Calculated properties

| Compound | System | Functional | Remark | Result |
|---|---|---|---|---|
| amorphous SiO2 with 4.1 Si-CH3 per nm² | band of the symmetric Si-C stretch of CH3 bonded to Si (mixed with the rock of CH3 bonded to Si; motion of the slab's own bonds; one mode per cell), simulation cell of 1.5 nm² | r2SCAN+rVV10 | one small patch, and a learned potential made the glass | mean length of the stretching bonds 1.845 Å; Cartesian force constant between the bond's two atoms (along the bond) 16.2 eV/Å² |
| adsorbate-free Si(001)-(2x1) | band of the Si-H stretch of SiH bonded to three Si (one mode per cell) at the reacting site after the step GeH4(g) → GeH3* + H* (at neighbouring atoms of two dimers in one row (bare Si and bare Ge)), simulation cell of 2.4 nm² | DFT (PBEsol) | the product may have lower forms | mean length of the stretching bonds 1.510 Å |